DFT results

Formula	Space group	System	Method	Surface energy σ [J/m2]
rhombohedral hafnium zirconium carbide (HfZrC2)	R-3m, rhombohedral	(11-20) facet, slab thickness = 6.6 Å	GGA-PBE	3.28